Calculations on Rb3NbSeTe3 (R3m, no. 160) (+1.2% (0001) biaxial strain) with r²SCAN yield an elastic strain energy of 0.704 meV/atom and a direction-averaged in-plane stress σip (positive for tension) of 0.227 GPa.
With PBEsol, we obtain for MgYPdAg (F-43m) (remark: without LO-TO splitting) a top zone-centre optical mode of 222 cm-1.
Calculations on CoCuAl2 (P4/mmm, no. 123) (with the lattice vectors of TiCuAl2) with PBEsol+SOC yield a magnetic moment of 0.10 Bohr magnetons per atom.
With LDA, we obtain for Nb4InC2Se (P-6m2, no. 187) a density of states within about 0.2 eV of the Fermi energy of 0.428 states/eV per atom.